Simulation summary

The (001) surface of C14H14CoN2O8 (P-1) (ending in half a plane of O over H and Co, from the bulk band edges) was studied in HSE06, where its IP equals 6.07 eV. the (100) Pd2MnSn surface (#225) (terminated by a half-occupied layer of Pd over MnSn) was studied in r2SCAN, where its direction-averaged surface stress (tensile positive) equals 1.1 N/m. The (100) surface of Hf2NbSi2 (P4/mbm) (ending in Nb over Si and, on the other side, ending in Si over Hf) was studied in r2SCAN, where its mean E_surf equals 2.58 J m⁻² and its isotropic part of the mean tensile surface stress equals 1.8 N/m. Within DD-RSH-CAM, F_{O} in KBaYSi2O7 (#14) (at (0.26, 0.54, 0.63) on a 4e lattice site) is found to have a charge-state transition level (+1/-1) referenced to the VBM of 6.96 eV and a charge-state transition level (+1/-1) under the CBM of 1.68 eV. Ba on Rb's site in RbMoO3(IO3) (Pna21) was studied in r2SCAN with HSE06 band edges (remark: further charges may be stable), where its photoluminescence linewidth at 300 K for recombination of a valence-band hole with the defect in charge state 0 equals 0.60 eV. Within r2SCAN, the (10-10) surface of C14 HfFe2 (P63/mmc) (ending in Hf2Fe over 2 Fe) is found to have a change in distance of the outermost Hf atoms from the slab midplane on relaxation of -0.04 Å and a change in distance of the outermost Fe atoms from the slab midplane on relaxation of -0.02 Å. The (Ba_{Hf}–Zr_{Hf}) defect complex in monoclinic hafnium oxide was studied in HSE06, where its net spin magnetic moment m_s at defect charge -2 equals 0 μ_B. Within r2SCAN with HSE06 band edges, Si on Ga's site in Ga4AsP3 (P-43m) is found to have a charge-state transition level (+1/0) referenced to the VBM of 1.91 eV and a charge-state transition level (+1/0) under the CBM of 0.03 eV. A disordered solid solution of Mg(VxAl1−x)2O4 (x = 0.75) (#88) was studied in r2SCAN+U, where its V/N equals 10.4 A^3/atom. Measurements on Hf (β, Im-3m) find a work function of 3.53 eV. The (10-12) surface plane of hafnium (Hf) (#194) (terminated by Hf over 2 Hf) was studied in r2SCAN, where its work function Φ equals 4.07 eV. Within HSE06, the (10-1) surface of Na3HoCl6 (P21/c) (ending in Cl over Cl, from the bulk band edges) (remark: 4f levels left out) is found to have a CBM depth below vacuum of 2.04 eV. Within r2SCAN, the (100) LaRhIn5 surface (#123) (terminated by a half-occupied layer of In over LaRhIn2) is found to have a direction-averaged surface stress (tensile positive) of 1.1 N/m.